Simulation summary

LDA gives a (112̄0) slab of AuIn₂SnBi (P3m1, no. 156) (6.8 Å thick film) a workfunction of 4.2 eV. r²SCAN gives a neutral V-on-Co antisite in V2MoCo (Fm-3m) (32-atom cell) a density of states within about 0.4 eV of the Fermi energy of 0.768 states/eV per atom, a spin polarization P close to the Fermi level of 28.92 %, a net μ_spin per cell of 5.289 μ_B and a largest single-site spin moment (m_max) of 1.572 μ_B.